With rev-vdW-DF2, we obtain for the reaction Rh(acac)(cod)* + O* → Rh(acac)* + cyclo[CH(O)CH2CH2CHCHCH2CH2CH]* on Rh(111) precovered with 7.6 O per nm² (1.57 nm² cell, acac: acetylacetonate, cod: 1,5-cyclooctadiene) (remark: the layer has a lower arrangement that the search missed; the barrier may be too high, as the path starts above the reactants' lowest state; the layer rearranges into a higher form than its reference, and a lower one may exist; the search may have missed a lower arrangement of the layer; the barrier may be too low, as DFT didn't follow the whole path; DFT didn't follow the whole path) a d(Rh–C) at the transition state for the bond being cleaved of 2.15 Å, a d(C–O) at the transition state for the incipient bond of 2.12 Å, an absolute value of the transition-state imaginary frequency, frozen slab of 354 cm⁻¹, a net Bader charge on the adsorbate in the activated complex of -0.17 e and a ΔZPE‡ (forward) of -0.10 eV.